{"formula": "InAg2BS4", "sg": "#82", "xc": "rMS-RPBEl", "formation energy from the elements [eV atom⁻¹]": -0.25}